Calculated properties

Task: estimate the HSE06 with spin-orbit coupling result for Ga2Ag2SeS3 [C2].
Answer: excess of the least direct gap over the band gap by HSE06 with spin-orbit coupling 0.00 eV and narrowing of HSE06's band gap by spin-orbit coupling 0.01 eV

Task: estimate the HSE06 with spin-orbit coupling result for InSe2 [C2/m].
Answer: excess of the least direct gap over the band gap by HSE06 with spin-orbit coupling 0.33 eV and narrowing of HSE06's band gap by spin-orbit coupling 0.00 eV

Task: estimate the HSE06 with spin-orbit coupling result for Y2CaTe4 [P2/m].
Answer: excess of the least direct gap over the band gap by HSE06 with spin-orbit coupling 0.00 eV and narrowing of HSE06's band gap by spin-orbit coupling 0.31 eV

Task: estimate the HSE06 with spin-orbit coupling result for gurimite (V2Ba3O8).
Answer: excess of the least direct gap over the band gap by HSE06 with spin-orbit coupling 0.18 eV and narrowing of HSE06's band gap by spin-orbit coupling 0.01 eV

Task: estimate the HSE06 with spin-orbit coupling result for In2Cu2TeS3 [C2].
Answer: excess of the least direct gap over the band gap by HSE06 with spin-orbit coupling 0.00 eV and narrowing of HSE06's band gap by spin-orbit coupling 0.06 eV

Q: What does HSE06 with spin-orbit coupling give for GaSiO3 [P43212]?
A: The excess of the least direct gap over the band gap by HSE06 with spin-orbit coupling is 0.45 eV and the narrowing of HSE06's band gap by spin-orbit coupling is 0.00 eV.

Q: What does HSE06 with spin-orbit coupling give for CdSO4 [Cmcm]?
A: The excess of the least direct gap over the band gap by HSE06 with spin-orbit coupling is 0.39 eV and the narrowing of HSE06's band gap by spin-orbit coupling is 0.00 eV.

Task: estimate the HSE06 with spin-orbit coupling result for Nb2Tl5S4Br9 [Immm].
Answer: excess of the least direct gap over the band gap by HSE06 with spin-orbit coupling 0.04 eV and narrowing of HSE06's band gap by spin-orbit coupling 0.05 eV

Q: What does HSE06 with spin-orbit coupling give for Ba2SiTe4 [P21/m]?
A: The excess of the least direct gap over the band gap by HSE06 with spin-orbit coupling is 0.05 eV and the narrowing of HSE06's band gap by spin-orbit coupling is 0.17 eV.

Q: What does HSE06 with spin-orbit coupling give for BiBaBS4 [C2/m]?
A: The excess of the least direct gap over the band gap by HSE06 with spin-orbit coupling is 0.26 eV and the narrowing of HSE06's band gap by spin-orbit coupling is 0.33 eV.

Task: estimate the HSE06 with spin-orbit coupling result for In2AgAsSe2 [I-4m2].
Answer: excess of the least direct gap over the band gap by HSE06 with spin-orbit coupling 0.00 eV and narrowing of HSE06's band gap by spin-orbit coupling 0.09 eV

Q: What does HSE06 with spin-orbit coupling give for BeZn3Se4 [P-43m]?
A: The excess of the least direct gap over the band gap by HSE06 with spin-orbit coupling is 0.00 eV and the narrowing of HSE06's band gap by spin-orbit coupling is 0.14 eV.

Task: estimate the HSE06 with spin-orbit coupling result for GaNi2Zr2Sb [I-42d].
Answer: excess of the least direct gap over the band gap by HSE06 with spin-orbit coupling 0.00 eV and narrowing of HSE06's band gap by spin-orbit coupling 0.00 eV

Task: estimate the HSE06 with spin-orbit coupling result for MgAg2GeSe4 [I-4].
Answer: excess of the least direct gap over the band gap by HSE06 with spin-orbit coupling 0.00 eV and narrowing of HSE06's band gap by spin-orbit coupling 0.06 eV